Crystal	Case	Functional	Remark	Result
gas-phase reaction Ru(TMM)(CO)₂ + CH₃OH → RuH(CH₃O)(TMM)(CO)₂	tmm: trimethylenemethane	PBE0-D3(BJ)//ωB97X-D3(BJ)	the same calculation in ωB97M-V missed its lab check on transition metals' reaction enthalpies; a species has a lower, rearranged form	ΔHr(T = 298 K) 70.5 kJ/mol
the gas-phase reaction Al(CH3CH(CH2)CH3)2(CH3O) → Al(CH3CH(CH2)CH3)(CH3O)(CH3) + CH3CHCH2	-	RPBE//PBE0-D3(BJ)	the same calculation in ωB97M-V missed its lab check	ΔHr(T = 298 K) 30.3 kJ/mol
the gas-phase reaction HfCpCl3 + Si(OCH3)(OSiH3)3 → Hf(OSi(OSiH3)3)CpCl2 + CH3Cl	second reactant: a molecular model of a methoxy group; surface modeled: silica	PW6B95-D3(BJ)//ωB97X-D3(BJ)	not checked against measurements	ΔHr(T = 298 K) -35.2 kJ/mol
gas-phase reaction TaH5 + H2O → TaH4(OH) + H2	-	PBE0-D3(BJ)	not checked against measurements	298 K reaction enthalpy -190.7 kJ/mol; reaction entropy at 298 K and 1 bar -27 J/(mol K)
gas-phase reaction TeH(SMe) → Te + MeSH	-	PBE0-D3(BJ)	not checked against measurements; spin-orbit coupling is treated only roughly	298 K reaction enthalpy 128.9 kJ/mol; reaction entropy at 298 K and 1 bar 112 J/(mol K)
gas-phase reaction MoO2I2 → MoOI2 + O	-	RPBE//PBE0-D3(BJ)	not checked against measurements	ΔHr(T = 298 K) 618.8 kJ/mol
the gas-phase reaction NO → N + O	-	ωB97M(2)//PBE0-D3(BJ)	not checked against measurements	ΔHr(T = 298 K) 625.5 kJ/mol
gas-phase reaction Nb(N(CH3)2)5 → NbH(N(CH3)2)4 + CH3NCH2	-	optB88-vdW//PBE0-D3(BJ)	not checked against measurements	ΔHr(T = 298 K) 155.9 kJ/mol
gas-phase reaction Ir(allyl)(CO)2 + NH3 → Ir(NH2)(CO)2 + propene	-	ωB97M-V//PBE0-D3(BJ)	not checked against measurements	298 K reaction enthalpy 80.8 kJ/mol; Gibbs energy change on reaction at 298 K and 1 bar 72 kJ/mol; Gibbs energy change on reaction at 500 K and 1 bar 64 kJ/mol; Gibbs energy change on reaction at 700 K and 1 bar 57 kJ/mol
gas-phase reaction Al(CH3CH(CH2)CH3)2(hfac) → Al(CH3CH(CH2)CH3)(hfac) + CH3CH(CH2)CH3	hfac: hexafluoroacetylacetonate	ωB97M(2)//PBE0-D3(BJ)	not checked against measurements	ΔHr(T = 298 K) 245.0 kJ/mol
gas-phase reaction SiH3OCH(CH3)2 → SiHOCH(CH3)2 + H2	-	RPBE//PBE0-D3(BJ)	not checked against measurements	ΔHr(T = 298 K) 152.8 kJ/mol
homogeneous gas reaction in which AlF₃ and BH₃ swap ligands to yield AlHF₂ and BH₂F	-	PW6B95-D3(BJ)//ωB97X-D3(BJ)	not checked against measurements	ΔHr(T = 298 K) 10.0 kJ/mol
oxidative addition RhCl(CO)₂(g) + CH₃CH₂I(g) → Rh(C₂H₅)ClI(CO)₂(g)	-	PBE0-D3(BJ)//ωB97X-D3(BJ)	the same calculation in ωB97M-V missed its lab check on transition metals' reaction enthalpies	ΔHr(T = 298 K) -69.8 kJ/mol
gas-phase reaction CF3CHO → CF3CO + H	-	r²SCAN-D4//PBE0-D3(BJ)	not checked against measurements	ΔHr(T = 298 K) 369.2 kJ/mol
gas-phase reaction B(OEt)3 + NH3 → B(NH2)(OEt)2 + EtOH	-	CCSD(T)//PBE0-D3(BJ)	not checked against measurements	298 K reaction enthalpy 40.7 kJ/mol
gas-phase oxygen transfer Ru(PhEt) + N2O → RuO(PhEt) + N2	PhEt: ethylbenzene	ωB97M-V//ωB97X-D3(BJ) (ωB97X-V for some structures)	this method missed its lab check on transition metals' reaction enthalpies	ΔHr(T = 298 K) -338.8 kJ/mol; ΔG_rxn (100 °C, 1 bar) -333.6 kJ/mol; ΔG_rxn (200 °C, 1 bar) -331.9 kJ/mol; ΔG_rxn (300 °C, 1 bar) -330.2 kJ/mol; ΔG_rxn (400 °C, 1 bar) -328.5 kJ/mol